1. triclinic Al10 Cu1 Ta1 [No. 2], neutral C_i, supercell size: 36 atoms: GGA-PBEsol electronic density of states near the Fermi level (within about 0.4 eV) 0.405 states/eV per atom
2. Ta2NbC3 [Immm]: GGA-PBE atomic volume 11 A^3/atom